DFT results

Calculations on monoclinic SmHfZr4GeNbO16 (P2) with r2SCAN meta-GGA (remark: 4f moments left out) yield a magnetic moment per atom of 0.00 μ_B/atom. Calculations on monoclinic SnAg2Cu2P10 (Cm) with HSE06 hybrid DFT yield a magnetic moment per atom of 0.00 μ_B/atom. Calculations on hexagonal NbSc4P5 (P6_3/mmc) with r2SCAN meta-GGA yield a magnetic moment per atom of 0.00 μ_B/atom. Calculations on TiGeVO6 (P-421m) with r²SCAN+U yield a magnetic moment per atom of 0.00 μ_B/atom. Calculations on tetragonal Al2Ca3SrGe2O12 (P-4m2) with r²SCAN+rVV10 (remark: the magnetic order is undecided) yield a magnetic moment per atom of 0.04 μ_B/atom. With r²SCAN+rVV10, we obtain for hexagonal BaCsP (P6_3/mmc) a magnetic moment per atom of 0.00 μ_B/atom. With optB86b-vdW, we obtain for half-Heusler PdScSb a magnetic moment per atom of 0.00 μ_B/atom. With r2SCAN meta-GGA, we obtain for triclinic GaTlCs6Sb4 (P-1) a magnetic moment per atom of 0.00 μ_B/atom. With r²SCAN+rVV10, we obtain for InTe (P63/mmc) a magnetic moment per atom of 0.00 μ_B/atom. Calculations on cubic Laves phase Fe2Gd with r2SCAN meta-GGA yield a magnetic moment per atom of 1.12 μ_B/atom. Measurements on Fe2Gd (Fd-3m) find a saturation moment per atom of 1.18 μB (C15 Laves phase). Calculations on orthorhombic hafnium tungstate (Pma2) with r2SCAN meta-GGA yield a magnetic moment per atom of 0.00 μ_B/atom. With r²SCAN+D4, we obtain for hexagonal Nb2Zr (P6_3/mmc) a magnetic moment per atom of 0.00 μ_B/atom. With HSE06 hybrid DFT, we obtain for CsCuGeTe3 (P4cc) a magnetic moment per atom of 0.00 μ_B/atom. Calculations on BaPbAl4O8 (P21) with r2SCAN meta-GGA yield a magnetic moment per atom of 0.00 μ_B/atom. Calculations on rhombohedral SnAu3KSi2Te6 (R3) with r²SCAN+rVV10 yield a magnetic moment per atom of 0.00 μ_B/atom. With r²SCAN+U, we obtain for orthorhombic V3AlO6F2 (Pmm2) (remark: the magnetic order is undecided) a magnetic moment per atom of 0.33 μ_B/atom.